Simulation summary

TlCdO(PO₄) (C2/c, monoclinic); r²SCAN; average partial charge on thallium by Bader partitioning: 1.74 e; average partial charge on cadmium by Bader partitioning: 1.42 e; average partial charge on phosphorus by Bader partitioning: 3.84 e; average partial charge on oxygen by Bader partitioning: -1.40 e